Simulation summary

## orthorhombic xenon (Fmmm)
r2SCAN+rVV10 results
volume per atom: 63.8 Å^3/atom

## MgLa2MnO6 (R-3)
r2SCAN+rVV10 results
net magnetic moment μ: 0.30 μB/atom

## orthorhombic indium antimonide (Pmna)
r2SCAN results
distance from antimony to the furthest atom in its first coordination sphere: 3.191 angstrom

## SrNiGa6 (P4/mmm), on the lattice of CaNiGa6
PBEsol results
bulk elastic modulus: 88 GPa